First-principles data

As measured, ZnS (phase not stated) has a formation enthalpy of -205.6 kJ/mol, or -1.065 eV/atom (298 K). r²SCAN gives 15R-zinc sulphide (R3m) a ΔE_f of -0.98 eV atom⁻¹. r2SCAN+U predicts that Ga4V2O9 (P-3c1) (remark: without scattering by spins) has a lattice thermal conductivity along the a axis at room temperature from the Boltzmann transport equation with r2SCAN+U of 4.78 W/m·K, a κ_lat,b (300 K, BTE, r²SCAN+U) of 4.78 W/m·K, a κ_L along c at room temperature (r2SCAN+U, phonon BTE) of 7.78 W/m·K, a maximum directional κ_L at room temperature from the r2SCAN+U phonon Boltzmann transport equation of 7.78 W/m·K and a r2SCAN+U BTE mean phonon thermal conductivity at room temperature neglecting phonon-isotope scattering of 5.83 W/m·K. r²SCAN gives YAl2Si2 (P-3m1) a net transport spin polarization along the majority-spin direction of 0.00 %, a minimum plasma energy ħω_p over all directions of 1.68 eV, a largest principal plasma frequency of 5.73 eV, a resistivity–mean free path product of 17.6 10⁻¹⁶ Ω m², a minimum ρλ over the transport axes of 12.4 10⁻¹⁶ Ω m² and a ρ × λ (worst-case axis) of 105.3 10⁻¹⁶ Ω m². G0W0@HSE06 with spin-orbit coupling gives AcAs (Fm-3m) an E_inv (G0W0, negative for inverted bands) of 0.64 eV and an energy margin of the class assignment at the G0W0 level of 0.64 eV.